Computed values

Task: estimate the r²SCANh result for Ca7Ga16SiSe16S16 (P2).
Answer: density 3.98 g/cm3 and signed distance to the hull of all other phases (positive above) 75 meV/atom

Q: What does r2SCAN give for PaCo2Ga (Fm-3m)?
A: The shear modulus G is 53 GPa and the E is 142 GPa.

Task: estimate the r2SCAN result for ZnGa2GeP4 (I-42m).
Answer: density 4.15 g/cm3, signed distance to the hull of all other phases (positive above) 1 meV/atom and energy of cohesion 3.48 eV/atom

Task: estimate the r²SCAN+U result for Sr8ScV3O16 (P-1) (remark: the magnetic order is undecided).
Answer: largest site-resolved magnetic moment 0.75 Bohr magnetons, μ_0M_s 0.06 T and energy of the lowest non-ferromagnetic order relative to the ferromagnetic state -1 meV per magnetic atom

Q: What does r2SCAN give for CuNbO4 (P2/c)?
A: The bulk modulus B0 is 192 GPa.

Q: What does r2SCAN give for Ba7LaCo3FeMo4O24 (R3m)?
A: The largest site-resolved magnetic moment is 3.73 Bohr magnetons, the μ_0M_s is 0.27 T, the absolute spin polarisation at the Fermi level is 100 % and the energy of the lowest non-ferromagnetic order relative to the ferromagnetic state is 9 meV per magnetic atom.

Q: What does r2SCAN give for La2CrO6 (C2/c)?
A: The shear modulus G is 37 GPa and the E is 100 GPa.

Task: estimate the RPBE result for the (001) surface of Re2Au4Al2Si (I4/mmm) (slab: large).
Answer: ΔE_COOH* (RPBE) 0.15 eV, ΔE_HCOO* (RPBE) -0.16 eV and COOH adsorption energy minus HCOO adsorption energy using the RPBE functional 0.31 eV

Task: estimate the r2SCAN result for Y2Ru3Ga (R-3m) (remark: the magnetic order is undecided).
Answer: largest site-resolved magnetic moment 0.85 Bohr magnetons, μ_0M_s 0.22 T, absolute spin polarisation at the Fermi level 15 % and energy of the lowest non-ferromagnetic order relative to the ferromagnetic state 3 meV per magnetic atom

Q: What does r2SCAN give for the Ca4ScGa3O10 (201) surface (P2_1/c)?
A: The specific surface energy is 1.30 J m⁻².

Q: What does r2SCAN give for the SrLaRu2O6 (001) surface (Pmn2_1)?
A: The specific surface energy is 1.31 J m⁻².

Q: What does r²SCAN+rVV10 give for Bi12BO20 (I23)?
A: The volume is 15.0 Å^3/atom.

Task: estimate the r2SCAN result for La47Ni15CuC (Cm).
Answer: volume 29.8 Å^3/atom

Q: What does r2SCAN give for the (103) surface of TiTaMo4 (P4/mmm)?
A: The specific surface energy is 2.83 J m⁻².

Q: What does the study of doping limits (r²SCAN+rVV10, against HSE06's band edges) give for NaMg2InTe4 (Pmn21)?
A: The p-type doping limit above the VBM is 1.03 eV, the n-type Fermi-level limit below EC is 0.80 eV and the lower of the n-type and p-type doping limits is 0.80 eV.

Task: estimate the r²SCAN+rVV10 result for ordered Cs0.5Li0.5Sn (P-1).
Answer: theoretical Eg (direct) 0.61 eV